With r2SCAN, we obtain for an O vacancy with added H near the interface of amorphous Al2O3 on amorphous InGaZnO4 (0.7 Å into the amorphous InGaZnO4 from interface 2) (remark: one site in one model; not checked against measurements) a binding energy (positive if bound) relative to a free H atom (charge +1 before and after) of 4.28 eV.
With HISS, we obtain for model 2 of the a-SiO₂/a-InGaZnO₄ interface with a nearby O vacancy and added H (distance from interface 1 into the amorphous InGaZnO₄: 3.2 Å) (remark: one site in one model; includes a wider rearrangement of the stack; not checked against measurements) a binding energy (positive if bound) relative to a free H atom (charge +1 before and after) of 4.05 eV and a binding energy (positive if bound) relative to a free H atom (Fermi level at the CBM of amorphous InGaZnO4) of 3.14 eV.